* oxygen vacancy occupied by one hydrogen atom in low-density amorphous InGaZnO4 (ρ = 4.75 g/cm³), mean over sites: r²SCAN (remark: a learned potential made the glass; not checked against measurements) energy of reaction per H for incorporation of H from H2 gas into the vacancy, q = 0 before and +1 after filling, E_F at CBM (negative = exothermic) -0.25 eV, energy of reaction per H for incorporation of H from H2 gas into the vacancy, q = +2 before and +1 after filling, E_F at CBM (negative = exothermic) -0.78 eV
* amorphous-phase Ga2O3, Ga atom (bonded to 5 O at 1.84 to 2.01 Å), defect-free, quenched sample 4: HSE06 on r2SCAN geometries (remark: such values missed their lab check; a learned potential made the glass) ⁷¹Ga C_Q -11.0 MHz
* anatase-type TiO2 with Ti-site co-doping by 1 La and 1 Ta per 8 formula units, lowest arrangement found, stress-free, space group P1: GGA-PBEsol (remark: not checked against measurements) lowest Γ-point optical phonon frequency (24-atom cell, no LO-TO splitting) 44 cm^-1, ω_max(Γ) (optical modes, 24-atom cell, no LO-TO splitting) 915 cm^-1
* WCp2H2 adsorbed on hydroxylated α-Al2O3(0001), with 15.3 bridging OH per nm², coverage 0.73 per nm², intact: RPBE-D3//r2SCAN+rVV10 (remark: not checked against measurements) E_ads (negative for stable adsorption) -1.05 eV
* Hf-site Ni in free-standing 1T-HfS2 single layer: dielectric-dependent range-separated hybrid r2SCAN (remark: a charge is only barely stable) thermodynamically stable charge state with the Fermi level at mid-gap -1 e, upper limit of the stable charge-state range 2 e, smallest stable q (signed) -2 e
* amorphous In-Zn-O with In:Zn = 2:1, O atom (bonded to 4 In; 3.52 Å from the defect) at interstitial H (charge -1; as a hydroxyl; nearest metals In at 2.3 Å, Zn at 2.3 Å, In at 2.4 Å, In at 2.5 Å and In at 2.9 Å): HSE06 on r2SCAN geometries (remark: such values missed their lab check; a learned potential made the glass; it may ionize in a larger cell; metals trap two of the electrons, and in HSE06 such forms are almost never as stable as charge +1; includes a lasting rearrangement of the glass) ¹⁷O quadrupolar coupling constant C_Q -3.39 MHz
* Cu (space group Fm-3m), substitutional-interstitial Mg-H pair (Mg on the Cu site), 108-site supercell, 2.02 Å apart, sharing 4 host neighbours, H beside 5 Cu: r²SCAN V_rel(pair) − ΣV_rel(isolated defects) 0.4 Å3, max. displacement of a matrix atom 0.09 angstrom, Mg Bader charge 1.54 e, minimum Mg-Cu distance 2.54 angstrom, offset Δr(Mg) from the lattice site 0.08 angstrom, H Bader charge -0.36 e
* Al7InN8 (space group Cm), Fe replacing In (FeIn), an ordered alloy: HSE (remark: less sure for a partly filled d or f shell; the host's gap may be too narrow; this method missed its lab check) trap level E_t − E_v (1+/0) 0.33 eV, trap depth E_c − E_t (1+/0) 4.22 eV, trap level E_t − E_v (0/1−) 3.32 eV, trap depth E_c − E_t (0/1−) 1.23 eV
* lone Ag atom on free-standing graphene with a single C vacancy, strained by +2% biaxially: RPBE on r2SCAN+rVV10 geometries (remark: the same calculation in r2SCAN+rVV10 missed its lab check) E_ads at the most favorable site, referenced to the isolated atom, positive for binding 1.55 eV, energy at the penetration transition state, referenced to the free atom 1.07 eV, energy at the most stable site relative to an adatom on the pristine sheet -1.81 eV, relative energy of the pass-through transition state (zero: adatom on pristine sheet) 0.82 eV
* the gas-phase silylation BCl3 + Si2H6 → BCl2SiH3 + SiH3Cl: PBE0-D3(BJ)//ωB97X-D3(BJ) (remark: not checked against measurements) 298 K activation enthalpy for the singlet channel measured from the separated-reactant asymptote 139.3 kJ/mol
* bixbyite In2O3 (space group Ia-3), Na replacing In (NaIn), charge -1, spin 1/2, on the In site with 6 O at a mean 2.18 Å, about C1 symmetry, nucleus: In with 6 O at 2.15 to 2.22 Å, 4.54 Å from the atom with the most spin: HSE (remark: this charge is never the stable one; the isotropic part lacks core polarization) ¹¹⁵In isotropic hyperfine constant -29.9 MHz, anisotropic ¹¹⁵In hyperfine interaction constant b (A∥ = a + 2b) 1.18 MHz
* Pd at the coincidence interface of Cu(111) with O-terminated α-quartz SiO2(0001), substituting for Cu 1.1 Å from the interface plane, one solute atom per 0.66 nm², matched at 4:1 surface cells, rotated by 0°, SiO2 strained by 2.8% and 2.8%: r²SCAN (remark: not checked against measurements; an idealized interface, with no sites tried inside the SiO2) solute segregation energy, referenced to a substitutional site in bulk Cu (negative values favour segregation) 0.08 eV